Calculated properties

Formula	System	Theory	Remark	Integral adsorption energy per H atom relative to ½ H2(g), negative if exothermic [eV]
atomic H overlayer on the Si-terminated (011) facet of PtSi	axes b < a < c, 10.1 H atoms/nm²	RPBE on rescaled rev-vdW-DF2 geometries	the same calculation in rev-vdW-DF2 missed its lab check on pure metals; metastable, as a structure with two adatoms bonded lies lower	-0.19
a layer of atomic H on the Si-terminated TaSi2(10-12) surface	9.8 H atoms/nm²	RPBE on rescaled rev-vdW-DF2 geometries	the same calculation in rev-vdW-DF2 missed its lab check on pure metals; metastable, as a structure with another adatom moved lies lower	-0.09